First-principles data

At the DFT-r2SCAN level, ScZr$_4$N$_4$ [C2/m, #12] shows a crystal density of 6.46 g/cm3, an E$_{hull}$ (compound itself excluded from the hull) of 22 meV atom⁻¹, a crystal binding energy relative to isolated atoms of 6.91 eV per atom and a total density of states (TDOS) at E$_F$ of 0.40 per eV per atom.

According to r²SCAN+rVV10, RbIn [R$\bar{3}$m, #166] has a crystal density of 3.18 g/cm3, an E$_{hull}$ (compound itself excluded from the hull) of 59 meV atom⁻¹, a crystal binding energy relative to isolated atoms of 1.90 eV per atom and a total density of states (TDOS) at E$_F$ of 0.53 per eV per atom.

At the DFT-r2SCAN level, LaCu$_2$Sb$_2$ [Cmcm, #63] shows a crystal density of 7.54 g/cm3, an E$_{hull}$ (compound itself excluded from the hull) of 53 meV atom⁻¹, a crystal binding energy relative to isolated atoms of 3.98 eV per atom and a total density of states (TDOS) at E$_F$ of 0.25 per eV per atom.

According to DFT-r2SCAN, Y$_2$GaN$_3$ [C2/c, #15] has a crystal density of 5.91 g/cm3, an E$_{hull}$ (compound itself excluded from the hull) of 169 meV atom⁻¹ and a crystal binding energy relative to isolated atoms of 5.60 eV per atom.

At the r²SCAN+rVV10 level, Cd$_2$AsI [I$\bar{4}$2d, #122] shows a crystal density of 5.32 g/cm3, an E$_{hull}$ (compound itself excluded from the hull) of 21 meV atom⁻¹ and a crystal binding energy relative to isolated atoms of 2.14 eV per atom.

According to DFT-r2SCAN, A15 Ti$_3$Pt has a crystal density of 8.82 g/cm3, an E$_{hull}$ (compound itself excluded from the hull) of -117 meV atom⁻¹, a crystal binding energy relative to isolated atoms of 5.63 eV per atom and a total density of states (TDOS) at E$_F$ of 0.71 per eV per atom.

At the DFT-r2SCAN level, HfNbB2 [Amm2] shows a crystal density of 10.03 g/cm3, an E$_{hull}$ (compound itself excluded from the hull) of 8 meV atom⁻¹, a crystal binding energy relative to isolated atoms of 7.12 eV per atom and a total density of states (TDOS) at E$_F$ of 0.33 per eV per atom.

According to r²SCAN+rVV10, CrB-type YSi [Cmcm] has a crystal density of 4.50 g/cm3, an E$_{hull}$ (compound itself excluded from the hull) of -79 meV atom⁻¹, a crystal binding energy relative to isolated atoms of 5.50 eV per atom and a total density of states (TDOS) at E$_F$ of 0.47 per eV per atom. In the lab, it shows a density of 4.53 g/cm³ (X-ray).

At the DFT-r2SCAN level, Cu$_3$TaTe$_2$Se$_2$ [Cmm2, #35] shows a crystal density of 6.62 g/cm3, an E$_{hull}$ (compound itself excluded from the hull) of 2 meV atom⁻¹ and a crystal binding energy relative to isolated atoms of 4.11 eV per atom.

At the DFT-r2SCAN level, Ga$_{11}$Se$_{16}$ [P$\bar{4}$m2, #115] shows a crystal density of 5.50 g/cm3, an E$_{hull}$ (compound itself excluded from the hull) of 155 meV atom⁻¹, a crystal binding energy relative to isolated atoms of 3.20 eV per atom and a total density of states (TDOS) at E$_F$ of 0.12 per eV per atom.

At the DFT-r2SCAN level, ScTi$_2$N$_2$ [C2/m, #12] shows a crystal density of 4.62 g/cm3, an E$_{hull}$ (compound itself excluded from the hull) of 81 meV atom⁻¹, a crystal binding energy relative to isolated atoms of 6.26 eV per atom and a total density of states (TDOS) at E$_F$ of 0.49 per eV per atom.

According to r²SCAN+rVV10, Na$_2$Si$_2$S$_5$ [Cmcm, #63] has a crystal density of 2.13 g/cm3, an E$_{hull}$ (compound itself excluded from the hull) of -16 meV atom⁻¹ and a crystal binding energy relative to isolated atoms of 4.09 eV per atom. Experiment gives Na2Si2S5 (orthorhombic) a density of 2.09 g/cm³ (experimental density).

At the DFT-r2SCAN level, Ti$_6$C$_2$O [P4$_2$/mnm, #136] shows a crystal density of 4.73 g/cm3, an E$_{hull}$ (compound itself excluded from the hull) of 3 meV atom⁻¹, a crystal binding energy relative to isolated atoms of 6.30 eV per atom and a total density of states (TDOS) at E$_F$ of 0.50 per eV per atom.

According to DFT-r2SCAN, WC-type NbN [P-6m2] has a crystal density of 8.17 g/cm3, an E$_{hull}$ (compound itself excluded from the hull) of 6 meV atom⁻¹, a crystal binding energy relative to isolated atoms of 6.94 eV per atom and a total density of states (TDOS) at E$_F$ of 0.08 per eV per atom. In the lab, NbN (NaCl type, Fm-3m) shows a cohesive energy of 7.49 eV per atom. In the lab, NbN (hexagonal) shows a density of 8.43 g/cm³.

According to DFT-r2SCAN, FeAl$_6$Ge$_2$ [P$\bar{6}$2m, #189] has a crystal density of 4.24 g/cm3, an E$_{hull}$ (compound itself excluded from the hull) of 81 meV atom⁻¹, a crystal binding energy relative to isolated atoms of 3.80 eV per atom and a total density of states (TDOS) at E$_F$ of 0.18 per eV per atom.

At the DFT-r2SCAN level, Zr$_3$SnO$_8$ [P2, #3] shows a crystal density of 5.85 g/cm3, an E$_{hull}$ (compound itself excluded from the hull) of 46 meV atom⁻¹ and a crystal binding energy relative to isolated atoms of 6.82 eV per atom.

According to r²SCAN+rVV10, WBSe [R$\bar{3}$m, #166] has a crystal density of 10.56 g/cm3, an E$_{hull}$ (compound itself excluded from the hull) of 168 meV atom⁻¹, a crystal binding energy relative to isolated atoms of 6.12 eV per atom and a total density of states (TDOS) at E$_F$ of 0.29 per eV per atom.

At the r²SCAN+rVV10 level, stibnite (antimony sulfide) [Pnma, #62] shows a crystal density of 4.31 g/cm3, an E$_{hull}$ (compound itself excluded from the hull) of 28 meV atom⁻¹ and a crystal binding energy relative to isolated atoms of 3.26 eV per atom. Experiment gives it a density of 4.63 g/cm³ (stibnite, calculated from X-ray cell) and a cohesive energy of 3.12 eV per atom (heats of formation).

According to r²SCAN+rVV10, Ag$_2$HgGeSeS$_3$ [Pmn2$_1$, #31] has a crystal density of 5.90 g/cm3, an E$_{hull}$ (compound itself excluded from the hull) of 19 meV atom⁻¹ and a crystal binding energy relative to isolated atoms of 3.15 eV per atom.

At the DFT-r2SCAN level, TiRuSbO$_6$ [P312, #149] shows a crystal density of 6.35 g/cm3, an E$_{hull}$ (compound itself excluded from the hull) of 51 meV atom⁻¹ and a crystal binding energy relative to isolated atoms of 5.33 eV per atom.

At the r²SCAN+U level, CuCrO4 [Cmcm] shows a crystal density of 4.23 g/cm3 and an E$_{hull}$ (compound itself excluded from the hull) of -36 meV atom⁻¹.

According to r²SCAN+rVV10, AgIn$_3$Sb$_2$Se$_2$ [P$\bar{4}$m2, #115] has a crystal density of 5.70 g/cm3, an E$_{hull}$ (compound itself excluded from the hull) of 62 meV atom⁻¹ and a crystal binding energy relative to isolated atoms of 3.08 eV per atom.

According to DFT-r2SCAN, Ag$_2$GeS$_3$ [Cmc2$_1$, #36] has a crystal density of 4.76 g/cm3, an E$_{hull}$ (compound itself excluded from the hull) of 5 meV atom⁻¹ and a crystal binding energy relative to isolated atoms of 3.38 eV per atom. In experiments on it, the density is 4.82 g/cm³ (orthorhombic, experimental).

According to DFT-r2SCAN, strontium tellurate [Pbcn, #60] has a crystal density of 5.02 g/cm3, an E$_{hull}$ (compound itself excluded from the hull) of -112 meV atom⁻¹ and a crystal binding energy relative to isolated atoms of 4.53 eV per atom.